r²SCAN+rVV10 run on sodium hexahydroxostannate(IV) [R3̄] finished: magnetic moment = 0.0 Bohr magnetons per atom
DFT (r2SCAN) run on Ho₃PbN [Pm3̄m], (211)-oriented surface finished: workfunction = 2.8 eV
hybrid DFT (HSE06) run on ThB2O5 [C2/c] finished: calculated smallest direct band-gap energy E_g,dir = 7.02 eV
DFT (r2SCAN) run on Fe2Co3Ga [P-3m1] finished: current spin polarisation (positive for majority spin) = 100 %, smallest principal value of the plasma frequency tensor = 4.85 eV, largest principal value of the plasma frequency tensor = 5.62 eV, electron mean free path–resistivity product λρ_0 = 15.0 10⁻¹⁶ Ω m², resistivity–mean free path product along the most favorable axis = 13.8 10⁻¹⁶ Ω m², ρλ along the worst axis = 17.9 10⁻¹⁶ Ω m²
DFT (r2SCAN) run on MnFe₂Ge₃ [Cmmm] finished: mass density = 7.23 g/cc, energy relative to the most stable decomposition products = 54 meV per atom, cohesive energy per atom = 4.07 eV per atom, density of states at the Fermi energy = 0.43 per eV per atom
DFT (r2SCAN) run on Sc₆CuAl₃ [P2₁/m] (remark: the magnetic order is undecided) finished: magnetic moment = 0.1 Bohr magnetons per atom
DFT (r2SCAN) run on Fe₃Co₂Ga₃ [R3m], (112̄0)-oriented surface finished: surface energy σ = 1.5 J/m²
r²SCAN+rVV10 run on magnesium zirconium trioxide [R3c] finished: CBM effective mass = 2.12 m_e
r²SCAN+rVV10 run on CuGeAsTe [Pmn2₁] finished: calculated band gap = 0.0 eV
DFT (r2SCAN) run on Ag16BiMg7O32 [I-4] finished: formation energy from the elements = -0.8 eV per atom
r²SCAN+rVV10 run on nitryl hexafluoroarsenate [C2/m] finished: mass density = 3.26 g/cc, energy relative to the most stable decomposition products = -128 meV per atom, cohesive energy per atom = 3.58 eV per atom
DFT (r2SCAN) run on antifluorite dirubidium oxide [Fm3̄m], (111)-oriented surface finished: surface energy σ = 0.2 J/m²
RPBE run on Hf3Sb [I-4], (110) surface (remark: on (110), with the saddle 0.46 eV below the gas) finished: activation barrier E_a for dissociating gaseous H₂O on the surface, calculated with the RPBE functional = 0.00 eV
DFT (r2SCAN) run on hexagonal Tb(OH)3 [P63/m], (12-30) surface finished: surface energy σ = 0.4 J/m²
DFT (r2SCAN) run on K₃AlO₃ [C2/m] finished: donor level depth E_C − E_D (hydrogenic model) = 177.0 meV, orbit radius of a donor electron in the hydrogenic model = 5.9 angstrom, static permittivity ε_s in the screened Coulomb potential of a point charge = 7.8
DFT (r2SCAN) run on TiTa₄N₅ [I4/m] finished: mass density = 13.38 g/cc, energy relative to the most stable decomposition products = 249 meV per atom, cohesive energy per atom = 7.27 eV per atom, density of states at the Fermi energy = 0.29 per eV per atom
DFT (r2SCAN) run on ScZr₂Sn [P4/mmm] finished: bulk modulus B_0 = 86 GPa
hybrid DFT (HSE06) run on Ba3SrSn2O6 [P-3m1] finished: electron Fermi-surface complexity factor calculated with the HSE06 hybrid functional = 2.2, smallest principal electron effective mass (HSE06) = 0.48 m_e, largest principal electron effective mass (HSE06) = 1.43 m_e, minimum vertical separation between the two lowest conduction bands near the CBM (HSE06) = 1.89 eV, assured N_v*K* for electrons (HSE06) = 2.2, assured electron density-of-states effective mass (HSE06) = 1.04 m_e
r²SCAN+U run on Y₇Ni₄SbF₃₂ [Cm] finished: mass density = 4.60 g/cc, energy relative to the most stable decomposition products = 52 meV per atom
r²SCAN+rVV10 run on lithium zinc phosphide [F4̄3m], (331)-oriented surface finished: surface energy σ = 0.8 J/m²
DFT (r2SCAN) run on Hf₃Fe₂Si₃ [Cmcm], (001)-oriented surface, slab: large finished: O adsorption energy (r2SCAN) = -2.846 eV
DFT (r2SCAN) run on Tb₂Ir₂Si [C2/c], (111̄)-oriented surface finished: surface energy σ = 1.3 J/m²
DFT (PBEsol) run on Bi5Ir2O12 [C2/m], compare: mixture finished: GGA-PBEsol bandgap E_g = 0.00 eV
DFT (r2SCAN) run on Sc₃HfSi₈ [Pmm2], (112)-oriented surface finished: surface energy σ = 1.5 J/m²
r²SCANh run on Ba₈ZnSn₇O₁₆ [Cm] finished: calculated E_g^SOC = 2.03 eV, mass density = 5.86 g/cc, energy relative to the most stable decomposition products = 106 meV per atom
DFT (r2SCAN) run on Sc₃Tl [P6₃/mmc] finished: shear elastic modulus = 38 GPa, tensile modulus = 97 GPa
DFT (r2SCAN) run on YHf₃O [Pm3̄m], (100)-oriented surface finished: surface energy σ = 1.3 J/m²
r²SCANh run on BiGa₂₈Al₃O₄₈ [P1] finished: formation energy from the elements = -2.2 eV per atom
a fit to the RPA's screening (on r²SCAN's bands) run on BaLa₂ZnS₅ [I4/mcm] finished: inverse screening radius = 1.30 Å⁻¹
DFT (r2SCAN) run on YNb₂O₆ [C2/m] finished: maximum local magnetic moment = 0.21 μB, magnetic polarization J = 0.00 T, absolute DOS spin polarization at E_F = 0.00 %, magnetic energy difference ΔE = E_other − E_FM (lowest-energy other order) = -5 meV per magnetic atom
DFT (r2SCAN) run on SrLaNi₈B₂ [P6/mmm] finished: volume = 13 Å3/atom
DFT (r2SCAN) run on CdAlBiTe [R3m] (remark: no self-trapped carrier was found) finished: self-trapping energy E_ST of a hole = 0.00 eV